Task: estimate the a search for hops corrected in HSE06 (with a learned potential, which alone relaxed some or all structures) result for Lu$_{2}$Mn$_{3}$O$_{6}$ (space group P$\bar{1}$) (ion: Cu, by: interstitial, directions: 1).
Answer: migration barrier for interstitial Cu along the easiest path, by HSE06 1.17 eV

Task: estimate the DFT-HSE06 result for B4AsP3 (space group Pmn21).
Answer: magnetic moment 0.00 μB/atom

Task: estimate the the study of doping limits (r2SCAN+rVV10, against HSE06's band edges) result for CuPSe2 (space group Pbcn).
Answer: p-type doping limit above the valence-band top -1.18 eV and n-type doping limit below the conduction-band bottom 0.31 eV

Task: estimate the DFT-r2SCAN result for CeCuSb (space group P6$_{3}$/mmc).
Answer: density 7.48 g/cm³, energy above competing phases 75 meV/atom, cohesive energy 4.34 eV/atom and states at Fermi level 0.15 per eV per atom

Task: estimate the r2SCAN+rVV10 result for Ta$_{3}$S (space group P4/nmm).
Answer: bulk modulus 108 GPa

Task: estimate the r2SCANh result for Ca$_{3}$Ag$_{8}$PbV$_{16}$O$_{48}$ (space group P422).
Answer: magnetic moment 0.00 μB/atom

Task: estimate the the study of adsorption in BEEF-vdW (on RPBE's structures) result for the ScAu$_{2}$Ga(0 1 0) surface (space group Cmcm) (slab: large).
Answer: spread of the adsorption energy of H over BEEF-vdW's ensemble 0.07 eV, spread of the adsorption energy of S over BEEF-vdW's ensemble 0.13 eV and spread of the adsorption energy of H less that of S over BEEF-vdW's ensemble 0.11 eV

Task: estimate the DFT-r2SCAN result for cubic La2O3 (space group Ia-3).
Answer: formation energy -3.68 eV/atom
When La2O3 (A-type, P-3m1) is measured, the formation enthalpy is -1793.7 kJ/mol (298 K).

Q: What does DFT-r2SCAN give for Sr$_{4}$GeTe$_{2}$ (space group I$\bar{4}$2d)?
A: The volume is 34.5 Å³/atom.

Task: estimate the r2SCAN+rVV10 result for Be$_{4}$N$_{2}$S (space group Fd$\bar{3}$m).
Answer: magnetic moment 0.00 μB/atom

Task: estimate the r2SCAN+rVV10 result for TaMoSe (space group P4/nmm).
Answer: calculated band gap 0.00 eV

Task: estimate the the study of a defect in HSE06 (with r2SCAN+rVV10's lattice and size correction) result for interstitial H in CaPbMgTe3 (space group P3m1).
Answer: defect's donor level by HSE06, below the conduction-band bottom 1.00 eV, defect's acceptor level by HSE06, above the valence-band top 0.60 eV, defect's deepest level by HSE06, from the nearer band edge 0.60 eV and formation energy of interstitial H⁺ at the valence-band top, from H2 gas, by HSE06 1.41 eV

Q: What does DFT-r2SCAN give for HfNb$_{3}$Re$_{2}$B$_{4}$ (space group Amm2)?
A: The density is 11.87 g/cm³, the energy above competing phases is -8 meV/atom, the cohesive energy is 7.32 eV/atom and the states at Fermi level is 0.28 per eV per atom.

Task: estimate the r2SCAN+rVV10 result for TcSi7Se8S7F (space group P1).
Answer: magnetic moment 0.17 μB/atom

Q: What does DFT-PBEsol give for palmierite-type Ba$_{3}$Nb$_{2}$O$_{8}$?
A: The shear modulus is 25 GPa and the Young's modulus is 68 GPa.

Q: What does DFT-r2SCAN give for interstitial hydrogen in Ni$_{3}$Rh$_{2}$ (space group Immm)?
A: The change of the cell's net moment with one H atom added is -0.52 μB and the net moment lost on adding one H atom is 0.52 μB.